First-principles data

At the r²SCAN level, a (010)-oriented surface of CsTlCu2Cl4 (space group I222) (film thickness 4.0 Å) shows a surface energy of 0.15 J/m^2.
According to HSE, BeAg2SiTe3Se (space group P1) has a theoretical density of 5.589 g/cm³, an average nearest-neighbor distance ⟨d_NN⟩ of 2.443 Å, a lattice parameter a of 6.126 Å, a cell parameter along the b axis of 6.231 Å, a cell length c of 7.009 Å and a mean nearest-neighbour (NN) distance of tellurium for a coordination number of 4 of 2.639 Å.
At the GGA-PBEsol level, As substituting for Ge (6-fold site) in HfGe2 (space group C2/c) (1 in 20) shows a density of states within about 0.4 eV of the Fermi energy of 0.323 states/eV per atom.
At the r2SCAN+D3(BJ) level, a neutral S-on-Se antisite (site 1 of 9) in Ta4MoSSe9 (space group R3m) (45-atom cell, from the pure elements) shows an energy of formation of -0.51 eV.
According to HSE, a (11-20)-oriented surface of ordered Ca2AgIn0.5Ga0.5 (space group R-3m) (film thickness 13.0 Å) has a vacuum work function of 3.21 eV.
At the GGA-PBEsol level, TiW5Al2 (space group P-4m2) shows a density of states within about 0.4 eV of the Fermi energy of 0.552 states/eV per atom.
At the HSE level, a neutral Mo antisite on the Pt site in Mo6PtNi (space group P4/mmm) (32-atom supercell, elemental reference states) (remark: doubtful: it includes the strain energy of another functional's geometry) shows an energy of formation of 2.58 eV.
At the optPBE-vdW level, CaCu11Si (space group P-1) shows a density of states within about 0.4 eV of the Fermi energy of 0.316 states/eV per atom.